Computed values

* oxygen vacancy (V_O) close to the interface between amorphous Al2O3 and amorphous In3GaZn2O8, distance to interface 1 = 3.2 Å, in a-Al2O3, Al coordination number 3: HSE06 (remark: one site in one model; one charge is only metastable; not converged with the cell's size; a lower structure may be missing; this method missed its lab check) (+2/+1) charge transition level above the a-In3GaZn2O8 VBM 4.43 eV, E_c − E(+2/+1), amorphous In3GaZn2O8 -2.17 eV, (+2/+1) charge transition level above the a-Al2O3 VBM 4.41 eV, E_c − E(+2/+1), amorphous Al2O3 1.02 eV, (+2/0) charge transition level above the a-In3GaZn2O8 VBM 3.56 eV, E_c − E(+2/0), amorphous In3GaZn2O8 -1.30 eV